Simulation summary

When an O atom (bonded to 2 In and 1 Zn at 2.00 to 2.06 Å) in low-density a-InGaZnO4 (ρ = 4.75 g/cm³) (quenched, defect-free, sample ID 1) is calculated with LAK on r2SCAN geometries (remark: such values missed their lab check; a learned potential made the glass), the ¹⁷O quadrupole coupling constant (C_Q) is 3.73 MHz.